Simulation summary

According to r²SCAN + a Boltzmann size-effect model, CsCl-type RuSi ((111)-oriented single crystal, current in the (111) plane at 90° to [10-1], completely diffuse boundary scattering at the surfaces) (remark: not checked against measurements; its bulk resistivity comes from a calculation that missed its lab check) has a square-wire resistivity at 295 K (5 nm wide) of 36.7 μΩ cm, a square-wire resistivity at 295 K (10 nm wide) of 21.0 μΩ cm and a square-wire resistivity at 295 K (20 nm wide) of 12.9 μΩ cm.
At the optB88-vdW//rev-vdW-DF2 level, the reaction H2O* + Cl* → HCl* + OH* on the Al/Rh-terminated RhAl(110) surface (remark: not checked against measurements) shows a reaction energy (each species adsorbed separately) of 0.81 eV.
According to scalar-relativistic r²SCAN, the isolated neutral Ni–As diatomic system (lowest-lying electronic state obtained) has a highest occupied orbital energy (0.25 Å apart) of -6.26 eV, a highest occupied orbital energy (0.3 Å apart) of -6.38 eV, a highest occupied orbital energy (0.35 Å apart) of -3.78 eV, a highest occupied orbital energy (0.4 Å apart) of -2.89 eV, a highest occupied orbital energy (0.45 Å apart) of -2.92 eV and a highest occupied orbital energy (0.5 Å apart) of -3.42 eV.
At the PBE0-D3(BJ) level, the gas-phase reaction Ta(NEt)Br3 → Ta(NEt)Br2 + Br shows a bond dissociation enthalpy at 298 K of 406.2 kJ/mol and a reaction entropy at 298 K and 1 bar of 149 J/(mol K).